Simulation summary

compound, space group, method, result
RbEuO2, "R-3m, #166", DFT-r2SCAN, magnetisation 0.97 T
AlPaVO6, P312, DFT-r2SCAN, magnetisation 0.12 T
MnSeF, "P3m1, #156", r2SCAN+rVV10, magnetisation 0.89 T; spin polarisation at Fermi level 100 %
Na3Ac2PuSe6, "C2/m, #12", r2SCAN+rVV10, magnetisation 0.17 T